Calculated properties

## amorphous Ga-Zn-O with Ga:Zn = 1:2, O atom (of a hydroxyl; neighbours Ga at 1.92 Å (which has 4 O), Zn at 2.01 Å (4 O), Zn at 2.28 Å (5 O); H at 1.025 Å; 1.02 Å from the defect) at interstitial H (charge +1; as a hydroxyl; nearest metals Ga at 2.2 Å, Ga at 2.4 Å, Zn at 2.5 Å, Zn at 2.7 Å and Zn at 2.9 Å), 1 eV broadening, energy scale calibrated to ZnO's measured peak
r²SCAN with half a core hole results
remark: such values missed their lab check; a learned potential made the glass
X-ray absorption onset E_onset at the O K edge (0.25 Mb criterion): 533.83 eV
centroid energy of the O K-edge absorption spectrum between 528 and 548 eV: 540.54 eV
oxygen K-edge absorption peak energy (1st of 2 peaks): 539.1 eV
O K-edge absorption peak energy (2nd of 2 peaks): 541.7 eV

## amorphous In-Zn oxide (In:Zn = 1:3), Zn atom (bonded to 5 O; to 4 O without the defect; 2.68 Å from the defect) at interstitial H (charge -1; as a hydroxyl; nearest metals Zn at 2.4 Å, Zn at 2.7 Å, Zn at 2.7 Å, In at 2.8 Å and In at 2.9 Å)
HSE06 on r²SCAN geometries results
remark: such values missed their lab check; a learned potential made the glass; it may ionize in a larger cell; metals trap two of the electrons, and in HSE06 such forms are almost never as stable as charge +1; includes a lasting rearrangement of the glass
⁶⁷Zn quadrupolar coupling constant C_Q: 21.4 MHz

## gaseous Pd(allyl)(NH2), name: (allyl)(amido)palladium
G0W0@ωB97X-D3(BJ)//ωB97X-D3(BJ) results
remark: not checked against measurements
binding energy of occupied level 7, counted from the highest, with levels of like energy grouped: 13.1 eV
binding energy of occupied level 8, counted from the highest, with levels of like energy grouped: 13.9 eV
binding energy of occupied level 9, counted from the highest, with levels of like energy grouped: 14.3 eV
binding energy of occupied level 10, counted from the highest, with levels of like energy grouped: 15.0 eV
binding energy of occupied level 11, counted from the highest, with levels of like energy grouped: 15.4 eV
binding energy of occupied level 12, counted from the highest, with levels of like energy grouped: 17.0 eV

## Co/Si-terminated CoSi2(110) with adsorbed CHCHNH
r²SCAN+rVV10//rev-vdW-DF2 results
remark: the same calculation in rev-vdW-DF2 missed its lab check
formation energy relative to CH4(g), NH3(g) and H2(g): 1.37 eV

## amorphous In-Ga-Zn-O (In:Ga:Zn = 1:4:1), O atom (bonded to 1 In and 2 Ga; 2.61 Å from the defect) at an O vacancy holding one H (charge -1; as H on metal; the missing O was bonded to 1 In and 2 Ga; nearest metals In at 1.8 Å, Ga at 1.8 Å, Ga at 2.4 Å, Ga at 3.2 Å and Ga at 3.3 Å)
r²SCAN results
remark: such values missed their lab check; a learned potential made the glass; metals trap two of the electrons, and in HSE06 such forms are almost never as stable as charge +1
NQCC C_Q for ¹⁷O: 5.00 MHz
EFG asymmetry parameter η: 0.73

## InGaZnO4 (R3m) with P on 11.1% of the Zn sites (1.4×10²¹ cm⁻³), crystal with Ga and Zn in separate layers, periodic array of neutral dopants, at the undoped r2SCAN lattice, site symmetry m
r²SCAN results
remark: not checked against measurements; the host is distorted throughout the cell; another form is close in energy, and other methods may prefer it
⟨Δa/a⟩ expected on full cell relaxation: 0.321 %
stress-free strain along c: 0.527 %
in-plane lattice strain (⊥ c) on relaxing the cell: 0.218 %
relative change in lattice parameter per unit dopant concentration: 2.36 Å3
calculated lattice-strain contribution to the doping-induced band gap change: -0.042 eV

## elimination of one N(CH3)2 ligand from surface-bound Al(N(CH3)2)2(cyclopentadienyl), leaving Al(N(CH3)2)(cyclopentadienyl)* and N(CH3)2* on the Al-terminated (100) face of RuAl
optB88-vdW//rev-vdW-DF2 results
remark: the same calculation in rev-vdW-DF2 missed its lab check; an adsorbate's ring lies on the surface, and has nearly left its metal
activation energy from the adsorbed reactant: 0.81 eV

## solid NiF2 in P42/mnm, etch reaction NiF2(s) + HI(g) → NiFI(g) + HF(g)
r²SCAN+rVV10 results
energy of the overall reaction per atom removed: 2.76 eV

## the reaction Pt(CH3)2(CO)2(g) + 2 H2O(g) → Pt(s) + 4 CO(g) + 5 H2(g)
ωB97M(2) with measured sublimation enthalpies results
remark: the same calculation in ωB97M-V missed its lab check
change in enthalpy on reaction, ΔH, at 298 K: 3.04 eV

## H-terminated 4H-SiC(000-1), reaction NH2(g) + H* → NH3(g) (abstraction by a radical) at a surface C atom, 0.98 nm² cell
rev-vdW-DF2//r²SCAN+rVV10 results
remark: not checked against measurements
reactant adsorption energy (negative if bound): -0.19 eV
ΔE_rxn (separated reactants → separated products): -0.50 eV
net energy change for adsorption plus surface reaction, starting from separated reactants and excluding product desorption: -0.73 eV
ΔE_des (gaseous product): 0.23 eV

## PtAl2 in Fm-3m, Na on Pt's site, rich limits set by the pure elements or spontaneous vacancies, ignoring other compounds
optB86b-vdW on r²SCAN geometries results
remark: not checked against measurements
dissolution energy of Na from bulk Na (Pt-rich): 4.52 eV
dissolution energy of Na from bulk Na (Al-rich): 1.86 eV

## gallium adatom on a free-standing trigonal-prismatic (2H) WS2 monolayer
HSE06 results
remark: such sites, shapes and spins missed their lab check
Ga atom height h relative to the outer atomic plane of the sheet at charge -1: 2.07 Å
Ga Bader charge, charge state -1: 0.51 e